DFT results

At the DD-PBE0 level, amorphous indium niobium oxide (In:Nb = 5:1 in atomic ratio) with interstitial hydrogen (mean over sites, EF = E_CBM, vs. ½H2) (remark: a learned potential made the glass; not checked against measurements; single trapped electrons weren't searched, and may be lower in hybrids; some of its traps are shallow in r2SCAN, and may ionise in a larger cell) shows a defect formation energy, q = -1 of 0.05 eV.
At the r2SCAN with half a core hole level, an O atom (neighbours Ga at 1.85 Å (which has 4 O), Zn at 1.97 Å (4 O), Zn at 2.01 Å (4 O), Zn at 2.03 Å (3 O); 3.35 Å from the defect) at an O vacancy (charge 0; the missing O was bonded to 4 Zn; nearest metals Zn at 1.5 Å, Zn at 1.7 Å, Zn at 2.4 Å, Zn at 2.9 Å and Zn at 3.0 Å) in a-Ga-Zn-O (cation ratio Ga:Zn = 1:5) (1 eV broadening, energies calibrated against the measured ZnO peak) (remark: such values missed their lab check; a learned potential made the glass; includes a lasting rearrangement of the glass) shows an O K-edge absorption threshold (taken at a cross-section of 0.25 Mb) of 532.63 eV, an E_centroid (O K-edge XAS, 528–548 eV) of 538.97 eV and an O K-edge absorption peak energy (single peak) of 538.3 eV.
According to DFT (r2SCAN), a Ga atom (bonded to 4 O; 3.21 Å from the defect) at an O vacancy with one H 3.6 Å away (charge -1; as H on metal; the missing O was bonded to 2 Ga and 1 Zn; the metals nearest to the vacant site are Ga at 1.5 Å, Ga at 1.6 Å, Zn at 2.1 Å, Ga at 3.2 Å and Ga at 3.2 Å) in a-Ga-Zn-O (cation ratio Ga:Zn = 2:1) (remark: not checked against measurements; a learned potential made the glass; metals trap two of the electrons; includes a lasting rearrangement of the glass; without the cell's charged background, about 0.2 eV higher per unit of positive charge; with the core hole its sign may differ) has a ΔEB(Ga 1s, initial state) with respect to the pristine-film Ga average of -0.15 eV and a Ga 1s binding energy shift without final-state effects, relative to the same atom in the absence of the defect of -0.04 eV.
According to rev-vdW-DF2, monolayer WSe2 on bilayer MoSe2 in the AbA BaB AbA stacking configuration (site order bottom to top, uppercase = anion, coherently strained layers) (remark: not checked against measurements; sensitive to the choice of valence shells) has an interlayer binding energy per interface of 23.01 meV/Å².
According to r2SCAN with a full core hole, an O atom (neighbours Ga at 1.80 Å (which has 4 O), Zn at 1.91 Å (4 O), Zn at 1.92 Å (4 O)) in amorphous Ga-Zn oxide (Ga:Zn = 1:2) (defect-free, quenched sample 5, 1 eV broadening, energy scale calibrated to ZnO's measured peak) (remark: such values missed their lab check; a learned potential made the glass) has an O K-edge absorption threshold (taken at a cross-section of 0.25 Mb) of 532.13 eV, an E_centroid (O K-edge XAS, 528–548 eV) of 539.09 eV, an energy position of peak 1 of 3 in the O K-edge X-ray absorption near-edge structure of 533.9 eV, an absorption peak position E_peak at the O K edge (peak 2 of 3) of 537.9 eV and an E_peak (O K-edge absorption, peak 3 of 3) of 542.1 eV.
At the DFT (r2SCAN) level, a Ga atom (bonded to 3 O and 1 H; to 4 O without the defect; 1.68 Å from the defect) at an O vacancy holding two H (charge 0; as two H on metals; the missing O was bonded to 2 Ga and 1 Zn; nearest metals Ga at 1.8 Å, Ga at 1.9 Å, Zn at 2.5 Å, Ga at 2.6 Å and Zn at 3.2 Å) in amorphous indium gallium zinc oxide with an atomic ratio of In:Ga:Zn = 1:3:6 (remark: such values missed their lab check; a learned potential made the glass) shows a ⁷¹Ga quadrupolar coupling constant C_Q of 19.8 MHz and an electric field gradient asymmetry parameter of 0.28.
At the r2SCAN with semicore states level, an In atom (bonded to 5 O at 2.08 to 2.19 Å) in a-In-Ga-O (cation ratio In:Ga = 1:2) (defect-free quenched configuration #3) (remark: such values missed their lab check, which had only other elements; a learned potential made the glass) shows a quadrupole coupling constant C_Q of ¹¹⁵In of 232 MHz.
According to non-spin-polarized r2SCAN+rVV10//rev-vdW-DF2 in VASP, the reaction Al(C2H5)Cl2* → Al(C2H5)Cl* + Cl* on D023-ZrAl3(110) (remark: the same calculation in rev-vdW-DF2 missed its lab check; these minima needn't be the lowest) has a forward reaction barrier relative to the local minimum directly before the TS of 0.156 eV and a reverse activation energy relative to the adjacent product-side local minimum of 0.141 eV.
At the r2SCAN+rVV10//rev-vdW-DF2 level, NiCl adsorbate on Ni2Al3(10-11), Al-terminated (remark: the same calculation in rev-vdW-DF2 missed its lab check) shows a ΔEf (vs. Ni(s), HCl(g), H2(g)) of -2.27 eV.
According to hybrid DFT (HSE06), O-site Br (Br_O) in m-HfO2 (charge +2, spin 1/2, on the O site with 3 Hf at a mean 2.08 Å, about C1 symmetry, nucleus: Br with 2 O at 2.34 to 2.55 Å and 4 Hf at 2.52 to 3.00 Å, part of the defect, 2.34 Å from the atom with the most spin) (remark: this charge is never the stable one; the isotropic part lacks core polarization) has an isotropic hyperfine coupling constant a_iso of ⁷⁹Br of 194 MHz and an anisotropic ⁷⁹Br hyperfine constant b (A∥ = a + 2b) of 300 MHz.
According to r2SCAN+rVV10, acetic acid adsorbed on hydroxylated MgO(111), with 13.1 bridging OH per nm² (not dissociated, surface concentration 1.09E14 cm-2) has a distortion energy of the surface on adsorption of 0.37 eV, an adsorbate contribution to the deformation energy of 0.36 eV, an E_int between the deformed adsorbate and surface of -1.62 eV and a nonlocal dispersion contribution to the adsorption energy of -0.19 eV.
At the TASK on r2SCAN+rVV10 geometries level, a shorted capacitor of wurtzite Al0.67Sc0.33N (0001) between Ru(0001) electrodes (8 cation planes thick, ordered alloy with zigzag chains of the rarer cation, hcp Ru strained to fit the film, abrupt single-domain model, with 1/3 N removed for each outermost cation at its top interface, polarized toward the top interface) (remark: not checked against measurements) shows a shift in the top-electrode electron injection barrier, referenced to the stoichiometric interface of -1.00 eV.
At the RPBE level, Ar dopant at the fcc-Cu Σ17[001](410) STGB (solute concentration at the boundary of 1 atom/0.79 nm²) (remark: only its sign in r2SCAN was checked against measurements) shows an effect of solute on work of separation, per solute atom, Rice-Wang (positive = cohesion-enhancing, negative = embrittling), without solute rearrangement to other surface sites of -3.46 eV.
According to rev-vdW-DF2, a bilayer of PtSSe (Se-Pt-S from the bottom) on PtSSe (S-Pt-Se from the bottom) in AbC BcA stacking (stacking notation starts at the bottom, capitals mark anions) (remark: not checked against measurements; sensitive to the choice of valence shells) has a relative stacking energy (AbC AbC taken as zero) of 17.26 meV per unit cell and a d_int (distance between the layers' facing atomic planes) of 3.114 Å.
According to hybrid DFT (HSE06), monoclinic P21/c ZrO2 co-doped with Zn (6.25%) and W (6.25%) on the cation sublattice (relaxed lattice parameters and positions (zero stress), one Zr28Zn2W2O64 SQS, no configurational averaging) (remark: not checked against measurements) has a calculated bandgap (counting any defect levels) of 4.1 eV.
According to HISS, oxygen interstitial close to the amorphous ZrO2/amorphous Al2O3 interface (5.3 Å into the amorphous ZrO2 from interface 1, bonded to 1 O + 2 Zr at charge +2, bonded to 3 Zr at charge -2, Fermi level at the VBM of amorphous ZrO2, against O2 molecules) (remark: one site in one model; not checked against measurements) has a formation energy (q = +1) of -1.53 eV and a formation energy (q = 0) of 0.51 eV.
At the ωB97M-V//ωB97X-D3(BJ) level, the gas-phase protolysis MgCp2 + N2H4 → Mg(NH2NH)Cp + CpH shows an Eckart tunnelling factor κ at 100 °C for the highest TS of 1, an Eckart tunnelling factor κ at 200 °C for the highest TS of 1, an Eckart tunnelling factor κ at 300 °C for the highest TS of 1 and an Eckart tunnelling factor κ at 400 °C for the highest TS of 1.
At the PBEsol on HSE06 geometries level, a Hf–F defect pair (Hf_Si–F_O) in alpha-quartz SiO2 (charge 0, spin 1/2, about C1 symmetry, nucleus: Hf with 3 O at 1.91 to 1.92 Å and 1 F at 1.99 Å, part of the defect, 2.94 Å from the atom with the most spin) (remark: this charge is never the stable one) shows a Voronoi atomic spin population ρ of 0.149 electrons.
According to rev-vdW-DF2, SiHCl3 adsorbed on Co/Si-terminated CoSi(100) precovered with 3.2 Me-amd per nm² (1.56 nm² cell, Me-amd: N,N'-dimethylacetamidinate) (remark: this method missed its lab check on clean surfaces; a pose with a barely broken bond is lower; an adsorbed state may be short-lived; it may split as it lands; the layer has a lower arrangement that the search missed; the clean surface's cell may differ in width; it binds differently on the clean surface) has a weakening of adsorption relative to the clean surface (positive if weaker) of 0.64 eV.
According to r2SCAN+rVV10, the band of the skeletal bend at C bonded to three C and Hf (mixed with the motion of the slab's own bonds; the lower in wavenumber of 2 such; 2 modes per cell) at the reacting site after the step Si-H* + Hf(MeCp)2Me(OMe) → Si-Hf(MeCp)2(OMe)* + CH4 on dimerized Si(100) slab (2×1 reconstruction, one terminal H per dimer atom) (in-plane cell area of 1.2 nm²) (remark: the product may have lower forms; less sure, as it couples to atoms that were held) has an ω_harm (intensity-weighted mean) of 336 cm-1 and a harmonic vibrational frequency upon H-to-D isotopic substitution of 290 cm-1.
At the PBEsol ΔSCF on r2SCAN geometries level, an Ag interstitial defect (Ag_i) in zinc-blende GaAs (charge +1, atom: Ga with 4 As at 2.40 to 2.54 Å and 1 Ag at 2.62 Å, 2.6 Å from the defect) (remark: such values missed their lab check, which had only other elements; one k-point can split like atoms by about 0.3 eV) shows a Ga 2p XPS chemical shift relative to the defect-free host of 0.37 eV.
At the RPBE//rev-vdW-DF2 level, SiClF3* → SiClF2* + F* on the Mo/Si-terminated (110) surface of tetragonal MoSi2 (remark: not checked against measurements) shows a ΔEr (each adsorbed species calculated separately) of -0.41 eV.
According to r2SCAN+rVV10, a free-standing (-111) film of 6 cation layers cut from monoclinic (P21/c) ZrO2 (with 2 H2O taken up on each face, doped with 1 La for Zr and 1 interstitial H per 44 Å² cell, dopants in the outermost cation layer) (remark: not checked against measurements; sensitive to the arrangement of H) has a vacuum-level offset of the doped film minus that of the undoped film (dopant-side face relative to the opposite face) of -0.68 eV.
At the DFT (r2SCAN) level, VSi2 (vanadium silicide) (P6_222, hexagonal) (C40, [-12-10](0001) shear, all other σij = 0) shows a linear-elastic shear modulus of 146 GPa.